Relaxed structures from a DFT study of the aqueous oxidation of the Si-Si bond of SiHF-Si on an edge of a ten-atom cage cut from silicon and capped with H, as on a (100) face (a cluster model of silicon) by ClO⁻; 3 further explicit waters

They can include metastable forms and fragments. Learned potentials proposed many of the starting structures.

The reactants' complex (1 Cl, 1 F, 21 H, 4 O and 10 Si atoms, charge -1, singlet), relaxed in B3LYP-D4 in a continuum of water:
37
pbc="F F F"
F -1.496 0.377 -2.942
Si -0.367 0.053 -1.769
Si -1.318 -1.634 -0.449
Si -0.139 -1.995 1.54
Si 0.201 0.041 2.645
Si -1.95 0.764 3.269
Si -3.276 1.119 1.361
Si -3.463 -0.879 0.141
Si -2.283 2.753 -0.004
Si -0.116 2.063 -0.594
Si 1.097 1.804 1.389
O 2.209 -0.73 -0.281
Cl 3.384 -1.068 0.901
O 3.764 -1.375 -3.629
O 2.293 -2.899 -1.773
O 3.533 0.851 -1.918
H 0.823 -0.365 -2.543
H -1.426 -2.892 -1.244
H 1.078 -2.818 1.352
H -1.056 -2.782 2.421
H 1.004 -0.17 3.885
H -2.61 -0.252 4.136
H -1.868 2.033 4.046
H -4.636 1.577 1.772
H -4.152 -1.91 0.967
H -4.291 -0.646 -1.076
H -2.22 4.049 0.727
H -3.118 2.96 -1.221
H 0.516 3.086 -1.479
H 2.559 1.734 1.169
H 0.843 3.04 2.19
H 3.246 -1.994 -3.066
H 3.729 -0.534 -3.119
H 1.399 -3.098 -2.086
H 2.197 -2.086 -1.183
H 2.984 0.3 -1.274
H 2.928 1.522 -2.265

The products' complex (1 Cl, 1 F, 21 H, 4 O and 10 Si atoms, charge -1, singlet), relaxed in B3LYP-D4 in a continuum of water:
37
pbc="F F F"
F -3.157 -2.308 -1.562
Si -2.611 -1.043 -0.655
Si -1.521 -2.139 1.106
Si -0.28 -3.888 0.134
Si 1.6 -3.095 -1.031
Si 2.948 -1.833 0.422
Si 1.716 -0.012 1.252
Si -0.042 -0.955 2.479
Si 1.193 1.316 -0.607
Si -0.119 0.195 -2.197
Si 1.025 -1.749 -2.868
O -1.628 -0.24 -1.674
Cl -2.004 1.547 1.108
O -0.109 3.513 2.616
O -0.549 5.469 0.601
O -2.052 3.75 -1.095
H -3.848 -0.287 -0.396
H -2.594 -2.761 1.94
H 0.204 -4.796 1.212
H -1.134 -4.695 -0.782
H 2.373 -4.271 -1.531
H 3.414 -2.696 1.544
H 4.153 -1.356 -0.313
H 2.586 0.772 2.178
H 0.61 -2.009 3.319
H -0.704 -0.018 3.417
H 2.493 1.493 -1.329
H 0.708 2.671 -0.258
H -0.325 1.089 -3.37
H 0.191 -2.522 -3.832
H 2.279 -1.346 -3.566
H -0.662 2.823 2.175
H 0.796 3.17 2.571
H -1.06 4.927 -0.039
H -0.343 4.839 1.326
H -2.047 2.992 -0.46
H -1.5 3.456 -1.835

An intermediate (1 Cl, 1 F, 21 H, 4 O and 10 Si atoms, charge -1, singlet), relaxed in B3LYP-D4 in a continuum of water:
37
pbc="F F F"
F -1.151 0.566 -2.138
Si 0.417 0.793 -1.3
Si 1.154 -1.391 -1.792
Si -0.729 -2.785 -1.911
Si -1.927 -2.69 0.107
Si -0.531 -3.48 1.82
Si 1.372 -2.114 1.986
Si 2.513 -2.211 -0.063
Si 0.665 0.059 2.521
Si -0.689 0.889 0.797
Si -2.575 -0.503 0.665
O 1.945 1.253 -0.281
Cl 3.409 1.444 -1.171
O 1.547 3.817 0.616
O -0.635 4.705 -0.834
O -2.566 2.966 -1.898
H 0.722 1.911 -2.23
H 1.897 -1.488 -3.086
H -0.326 -4.205 -2.134
H -1.613 -2.403 -3.048
H -3.135 -3.565 0.019
H -1.269 -3.486 3.116
H -0.121 -4.885 1.536
H 2.253 -2.641 3.073
H 2.857 -3.641 -0.32
H 3.799 -1.469 0.035
H -0.11 -0.021 3.795
H 1.836 0.94 2.784
H -1.138 2.267 1.151
H -3.266 -0.561 1.987
H -3.566 0.012 -0.319
H 0.137 4.367 -0.317
H 1.35 3.791 1.564
H 1.716 2.876 0.364
H -0.244 5.237 -1.543
H -1.863 3.542 -1.521
H -2.133 2.102 -2.032

An intermediate (1 Cl, 1 F, 21 H, 4 O and 10 Si atoms, charge -1, singlet), relaxed in B3LYP-D4 in a continuum of water:
37
pbc="F F F"
F 1.607 1.338 -2.383
Si 1.106 0.002 -1.39
Si -1.197 0.334 -1.75
Si -2.465 -0.419 0.073
Si -1.701 0.601 2.044
Si -2.023 2.916 1.819
Si -0.776 3.722 0
Si -1.544 2.647 -1.942
Si 1.494 3.286 0.423
Si 1.846 0.973 0.621
Si 0.582 0.235 2.453
O 2.458 -3.041 0.781
Cl 3.947 -2.637 0.061
O 1.457 -5.169 -0.426
O 0.576 -1.676 -0.254
O -0.478 -3.724 -1.683
H 1.897 -0.973 -2.175
H -1.671 -0.337 -2.999
H -2.439 -1.902 0.197
H -3.893 -0.025 -0.11
H -2.503 0.113 3.206
H -1.6 3.611 3.069
H -3.47 3.212 1.612
H -0.99 5.195 -0.124
H -0.854 3.198 -3.142
H -2.997 2.951 -2.094
H 2.336 3.87 -0.658
H 1.864 3.984 1.689
H 3.297 0.728 0.873
H 0.95 1.027 3.664
H 0.837 -1.193 2.778
H 2.13 -5.549 -1.01
H 1.903 -4.388 0.03
H 0.115 -2.369 -0.793
H 1.371 -2.18 0.171
H -1.344 -4.003 -1.347
H 0.175 -4.355 -1.282
